DFT results

With HSE, we obtain for a pair made of Ti incorporated on the Al sublattice and Si incorporated on the Al sublattice in wurtzite AlN (charge +1, spin 1/2, about C1 symmetry, nucleus: Al with 4 N at 1.88 to 1.90 Å, 3.02 Å from the atom with the most spin) (remark: the sign means little, as η is near 1) a ²⁷Al nuclear quadrupole coupling constant (NQCC) of 2.56 MHz and an electric field gradient asymmetry parameter of 0.98.